DFT results

Task: estimate the r²SCAN+rVV10 result for NiAu2CuSn2 (Immm) (remark: doubtful: it includes the strain energy of another functional's geometry).
Answer: formation enthalpy -0.11 eV atom⁻¹

Q: What does r2SCAN meta-GGA give for a neutral Al-site vacancy (site 4 of 4) in Ga$_4$Al$_4$As$_7$Sb (#8) (calculated in a cell of 32 atoms) (remark: doubtful: the moment doesn't fit the electron count, so bands are partly filled on this k-mesh)?
A: The net spin magnetisation per cell is 1.111 μ_B and the largest local spin magnetic moment μ$_{spin}$ is 0.334 μ_B.

Task: estimate the DFT (PBEsol) result for Bi substituting for Te in Mg2Cd2S3Te (R3m) (1 in 4) (remark: doubtful: the moment doesn't fit the electron count, so bands are partly filled on this k-mesh).
Answer: net spin magnetisation per cell 0.630 μ_B and largest local spin magnetic moment μ$_{spin}$ 0.194 μ_B

Task: estimate the GFN1-xTB (tight binding) result for Br substituting for Ge (site 2 of 2) in 4H-Ge (P63/mmc) (1 in 32).
Answer: calculated occupied-unoccupied gap 0.000 eV

Task: estimate the DFT-LDA result for neutral Sb on the As site (site 5 of 6) in In$_8$PAs$_6$Sb (#8) (32-atom supercell, referenced to the pure elements) (remark: doubtful: it includes the strain energy of another functional's geometry).
Answer: E$_f$ 0.20 eV

Q: What does r2SCAN meta-GGA give for a (110)-oriented AgCu$_2$Al surface (#99) (4.3 Å slab)?
A: The electron work function is 4.60 eV.

Q: What does r²SCAN+rVV10 give for a Sb-on-Bi substitution (site 2 of 2) in Ge$_2$Bi$_2$Te$_5$ (#160) (1 in every 8 substituted)?
A: The ΔE$_{sub}$ is 0.28 eV.

Task: estimate the SOGGA result for a (110) film of Ti5Ru3 (about 9 Å thick, with Mn for the outermost Ru).
Answer: DOS within ~0.2 eV of E$_F$ 0.960 states/eV per atom

Q: What does DFT (PBEsol) give for a slab model of the (010) surface of Sc$_2$Ni$_2$Zn (thickness ≈ 8 Å, indices referred to the ordered cell, Pt substituted for the outermost Ni)?
A: The avg. NN distance r$_{NN}$ is 2.454 Å, the distance between the outermost atomic planes is 7.288 Å and the first-neighbor distance from a substitutional site to the film's host atoms is 2.360 Å.

Task: estimate the SCAN+rVV10 result for a slab model of the (110) surface of ZrTiCoPd (film thickness ~8 Å, plane indexed on the ordered lattice).
Answer: DOS within ~0.2 eV of E$_F$ 0.798 states/eV per atom

Task: estimate the HSE06 hybrid DFT result for a Fe-on-Ir substitution (site 1 of 2) in SrIr$_2$P$_2$ (#145) (1 in every 18 substituted) (remark: doubtful: it includes the strain energy of another functional's geometry).
Answer: ΔE$_{sub}$ 1.58 eV

Task: estimate the r2SCAN meta-GGA result for SrRu2SiP (I4mm).
Answer: DOS within ~0.2 eV of E$_F$ 0.427 states/eV per atom